In3GaTe4, 2D form by DFT (PBE) -> EA 4.1 eV
NiClBr, 2D form by DFT (r2SCAN) (remark: doubtful) -> EA 4.5 eV
GaS, sheet, +1.6% uniaxial strain in its plane, at right angles to a shortest lattice vector, other dimensions held by HSE06@PBE -> EA 3.6 eV
Sb2Te3, 2D form, -3% in-plane biaxial strain by hybrid DFT (HSE06) -> EA 3.6 eV
SnBiSbSe4, sheet by DFT (PBE) (remark: doubtful) -> EA 5.0 eV
Pb2SSe, sheet by HSE06@PBE (remark: doubtful: the k-points may have missed a band edge, or a crossing of bands) -> EA 3.3 eV
GaSe, 2D form by DFT (r2SCAN) -> EA 3.6 eV
Bi2S3, 2D form by hybrid DFT (HSE06) -> EA 5.2 eV
SnS2, sheet by DFT (PBE) -> EA 5.2 eV
Sb2Se2Te, 2D form, +4.5% in-plane biaxial strain by SCAN (remark: doubtful) -> EA 5.1 eV
Hg6Si2O7, 2D form, uniaxially strained by +1.2% along a shortest lattice vector by DFT-LDA -> EA 2.9 eV
ZrSSe, 2D form by DFT (r2SCAN) (remark: doubtful) -> EA 5.2 eV